PET-OMat-S (machine-learned potential) run on ScZr5Ru4 [P4/mmm] finished: formation energy = -0.5 eV per atom
PET-OMat-S (machine-learned potential) run on Au3Cu [Pmmn] finished: formation energy = 0.0 eV per atom; vs expt.: Au3Cu (phase not stated): formation enthalpy -16.1 kJ/mol, or -0.0417 eV/atom (298 K)
DFT (r2SCAN) run on Ba3Pd3Cu [C2/m] finished: formation energy = -0.5 eV per atom
DFT (r2SCAN) run on Ga2STe2 [Imm2] finished: formation energy = -0.5 eV per atom
r2SCAN+rVV10+SOC run on Ag2SnS2Te [Cmc2_1] (remark: doubtful: it includes the strain energy of another functional's geometry) finished: formation energy = -0.3 eV per atom
AM05 run on InGa4AlP4Sb2 [Cm] (remark: doubtful: it includes the strain energy of another functional's geometry) finished: formation energy = -0.2 eV per atom
OFR2 run on Mg2Zn3Al2 [C2/m] (remark: doubtful: it includes the strain energy of another functional's geometry) finished: formation energy = 0.0 eV per atom
hybrid DFT (HSE06) run on CuGaBr4 [I-4] finished: formation energy = -0.9 eV per atom
hybrid DFT (HSE06) run on Ag8As [I4/mmm] (remark: doubtful: it includes the strain energy of another functional's geometry) finished: formation energy = 0.0 eV per atom
DFT (PBEsol) run on Sn3Ge3Se3STe2 [Cm] finished: formation energy = -0.3 eV per atom
SG4 run on Ag2SnSi3As6 [P1] (remark: doubtful: it includes the strain energy of another functional's geometry) finished: formation energy = 0.1 eV per atom
DFT (PBEsol) run on Ti3Cu [P4/mmm] finished: formation energy = -0.1 eV per atom